Computed values

We ran PBEsol on orthorhombic RhPtZnGa intermetallic [No. 47] (remark: doubtful) and found that its average electron speed at the Fermi level is 5.826 10⁵ m/s.

When In3Ga3As4Sb2 [P3m1] is calculated with HSE06 (remark: doubtful: it includes the strain energy of another functional's geometry), the heat of formation is -0.30 eV atom⁻¹.